Calculated properties

crystal & case & functional & remark & activation barrier (from the adsorbed state) [eV] & transition-state energy (relative to the separated reactants) [eV] & reverse barrier [eV] \\
\hline
OH-terminated amorphous SiO$_2$ (4.1 OH nm⁻²) & etch step (*O)3SiF + HBr(g) → (*O)2SiBrF + *OH (HBr breaking the Si-O back bond), central Si with r(Si–F) = 1.56 Å and r(Si–O) = 1.61, 1.62, 1.63 Å before reaction, scissile bond 1.63 Å, A$_{cell}$ = 1.45 nm² & HSE06-D3(BJ)//r²SCAN+rVV10 & r2SCAN+rVV10 missed its lab check on barriers; one patch of a glass that a learned potential made; one site of one small amorphous model; the surface is metastable, as it has a lower form & 1.31 & 0.72 & 1.64 \\